DFT results

Ga4Bi2SeS (I-4m2)
functional: PBEsol
DOS within ~0.2 eV of EF: 0.315 states/eV per atom

Fe4NiPt3 (Pmmm)
functional: AM05
DOS within ~0.2 eV of EF: 0.714 states/eV per atom
spin polarization P close to the Fermi level: -43.71 %
maximum local spin moment: 2.921 μB